Computed values

At the r²SCAN level, CaCoNb₂N₄ (space group Cmcm) shows a states at the Fermi level per eV per atom of its element (Ca 3d) of 0.024, a states at the Fermi level per eV per atom of its element (Co 3d) of 0.26, a states at the Fermi level per eV per atom of its element (Nb 4d) of 0.15 and a states at the Fermi level per eV per atom of its element (N 2p) of 0.055.
According to r²SCAN, SrPtZnSi₂ (space group I-4m2) has a states at the Fermi level per eV per atom of its element (Sr 4d) of 0.31, a states at the Fermi level per eV per atom of its element (Pt 5d) of 0.28, a states at the Fermi level per eV per atom of its element (Zn 3d) of 0.016 and a states at the Fermi level per eV per atom of its element (Si 3p) of 0.32.
According to r²SCAN, LaRhAsF (space group P4/nmm) has a states at the Fermi level per eV per atom of its element (La 5d) of 0.35, a states at the Fermi level per eV per atom of its element (La 4f) of 0.092, a states at the Fermi level per eV per atom of its element (Rh 4d) of 0.40, a states at the Fermi level per eV per atom of its element (As 4s) of 0.004, a states at the Fermi level per eV per atom of its element (As 4p) of 0.23 and a states at the Fermi level per eV per atom of its element (F 2p) of 0.014.
According to r²SCAN, NiPdPtAu (space group P4mm) has a states at the Fermi level per eV per atom of its element (Ni 3d) of 1.04, a states at the Fermi level per eV per atom of its element (Pd 4d) of 0.52, a states at the Fermi level per eV per atom of its element (Pt 5d) of 0.53 and a states at the Fermi level per eV per atom of its element (Au 5d) of 0.15.
According to r²SCAN, Ba₄Nb₂₅O₄₀ (space group P2/m) has a states at the Fermi level per eV per atom of its element (Ba 5d) of 0.021, a states at the Fermi level per eV per atom of its element (Nb 4d) of 0.37 and a states at the Fermi level per eV per atom of its element (O 2p) of 0.050.
At the r²SCAN level, Ni₃PtSi₄ (space group Pmm2) shows a states at the Fermi level per eV per atom of its element (Ni 3d) of 0.27, a states at the Fermi level per eV per atom of its element (Pt 5d) of 0.18 and a states at the Fermi level per eV per atom of its element (Si 3p) of 0.17.
At the r²SCAN level, Mg₂PdAu (space group P4/mmm) shows a states at the Fermi level per eV per atom of its element (Pd 4d) of 0.16 and a states at the Fermi level per eV per atom of its element (Au 5d) of 0.050.
At the r²SCAN level, Ba2Ir3O10 (space group C2/m) shows a states at the Fermi level per eV per atom of its element (Ba 5d) of 0.027, a states at the Fermi level per eV per atom of its element (Ir 5d) of 0.41 and a states at the Fermi level per eV per atom of its element (O 2p) of 0.12.
At the r²SCAN+rVV10 level, PtBi4 (space group C2/c) shows a states at the Fermi level per eV per atom of its element (Pt 5d) of 0.19, a states at the Fermi level per eV per atom of its element (Bi 6s) of 0.036 and a states at the Fermi level per eV per atom of its element (Bi 6p) of 0.34.
According to r²SCAN, MoPt₂Si₃ (space group Pmc2₁) has a states at the Fermi level per eV per atom of its element (Mo 4d) of 0.40, a states at the Fermi level per eV per atom of its element (Pt 5d) of 0.11 and a states at the Fermi level per eV per atom of its element (Si 3p) of 0.11.
According to r²SCAN, NdCo9Si2 (space group I41/amd) has a states at the Fermi level per eV per atom of its element (Nd 5d) of 0.61, a states at the Fermi level per eV per atom of its element (Co 3d) of 0.67 and a states at the Fermi level per eV per atom of its element (Si 3p) of 0.39.
At the r²SCAN level, ordered Zr₀.₈Ti₀.₂N (space group I4/m) shows a states at the Fermi level per eV per atom of its element (Zr 4d) of 0.45, a states at the Fermi level per eV per atom of its element (Ti 3d) of 1.25 and a states at the Fermi level per eV per atom of its element (N 2p) of 0.11.
According to r²SCAN, CaMnGe₃ (space group P6₃/mmc) has a states at the Fermi level per eV per atom of its element (Ca 3d) of 0.098, a states at the Fermi level per eV per atom of its element (Mn 3d) of 0.38, a states at the Fermi level per eV per atom of its element (Ge 4s) of 0.039 and a states at the Fermi level per eV per atom of its element (Ge 4p) of 0.17.
According to r²SCAN, Ca3Pt5Ga6 (space group Pmmn) has a states at the Fermi level per eV per atom of its element (Ca 3d) of 0.35, a states at the Fermi level per eV per atom of its element (Pt 5d) of 0.28, a states at the Fermi level per eV per atom of its element (Ga 4s) of 0.078 and a states at the Fermi level per eV per atom of its element (Ga 4p) of 0.50.
According to r²SCAN, Y₃NiPd₂ (space group P2₁/m) has a states at the Fermi level per eV per atom of its element (Y 4d) of 0.86, a states at the Fermi level per eV per atom of its element (Ni 3d) of 0.29 and a states at the Fermi level per eV per atom of its element (Pd 4d) of 0.11.
At the r²SCAN level, ScNi₆Ge₄ (space group P-6m2) shows a states at the Fermi level per eV per atom of its element (Sc 3d) of 0.98, a states at the Fermi level per eV per atom of its element (Ni 3d) of 0.54, a states at the Fermi level per eV per atom of its element (Ge 4s) of 0.030 and a states at the Fermi level per eV per atom of its element (Ge 4p) of 0.31.